Calculated properties

* rhombohedral perovskite AlLaO3, magnesium-on-aluminum substitution adjacent to a strontium-on-lanthanum substitution (Mg_Al–Sr_La): r²SCAN (remark: a level of Mg_Al–Sr_La may be missing) charge-state transition level (0/2-) referenced to the VBM -0.30 eV
* Sr2IrPt3As4 (P-4m2): r²SCAN Ir quadrupolar coupling magnitude 159 MHz, highest zero-field quadrupole resonance frequency of the Ir nuclei 79.6 MHz
* HgCdSeS (R3m): r²SCAN+rVV10 electric field gradient Vzz at Hg -3.16 ×10²¹ V/m², quadrupole asymmetry parameter for mercury 0.00, Hg quadrupolar coupling magnitude 29.6 MHz, highest zero-field quadrupole resonance frequency of the Hg nuclei 14.8 MHz
* orthorhombic YF3 (Pnma), Hf on Y's site, in the growth that favours it most: r²SCAN with HSE06 band edges ΔHf (EF = E_VBM + Eg/2) -1.38 eV
* Cl8CoFe2Tl (P-1): HSE06 maximum magnitude of the atomic-sphere moment μ(Fe) 4.05 μ_B, maximum magnitude of the atomic-sphere moment μ(Co) 2.67 μ_B, maximum magnitude of the atomic-sphere moment μ(Cl) 0.19 μ_B
* MgO6Pd2Pt (Cmmm), palladium-on-platinum antisite (Pd_Pt), in equilibrium with the phases into which the crystal would decompose: r²SCAN with HSE06 band edges (remark: further charges may be stable; Its formation energy is below zero at every Fermi level, so either the crystal takes up this defect in bulk, or a competing phase that would limit it isn't listed) ΔHf (EF = E_VBM + Eg/2) -0.37 eV
* CaGe2Pt (Immm): r²SCAN + SOC (remark: The undoped crystal's own electrons and holes change the coefficient by 10 μV/K or more up to 10²¹ per cm³ at 300 K, up to 10²¹ at 600 K and up to 10²¹ at 900 K, and the second set's often at heavier doping and lower temperature too. Those values, of which some even have their sign reversed, hang on the overlap, and on giving electrons and holes the same relaxation time. HSE06 gives these bands no gap) undoped a-axis Seebeck coefficient at 600 K -4 μV/K
* Ca3HfN6Zr2 (C2/m), hafnium-on-zirconium antisite (Hf_Zr), in the growth that favours it most: r²SCAN with HSE06 band edges defect formation energy of the 0 charge state for EF at the valence band edge 0.00 eV
* C4La3Mg (C2/m): r²SCAN universal anisotropic index 0.78
* InIr2SbTa2 (I-42d): r²SCAN electric field gradient Vzz at Ir 8.17 ×10²¹ V/m², quadrupole asymmetry parameter for iridium 0.93
* C4Ti3V (Cmmm): r²SCAN √⟨u_a²⟩ of Ti at 298 K 0.051 Å, b-axis RMS displacement of Ti at 298 K 0.051 Å, u_rms of Ti along c at 298 K 0.050 Å, √⟨u_a²⟩ of V at 298 K 0.059 Å, b-axis RMS displacement of V at 298 K 0.058 Å, u_rms of V along c at 298 K 0.065 Å
* Fe2IrPt2 (Immm): r²SCAN electric field gradient Vzz at Ir 13.9 ×10²¹ V/m², quadrupole asymmetry parameter for iridium 0.91, Ir quadrupolar coupling magnitude 273 MHz, highest zero-field quadrupole resonance frequency of the Ir nuclei 155 MHz